Calculated properties

Cl6 Na1 Pu2 (No. 136)
functional: r²SCAN+rVV10
abs(m<sub>spin</sub>) on Pu (SOC): 4.94 μB
spin contribution to the total magnetic moment with SOC: 10.72 μB per formula unit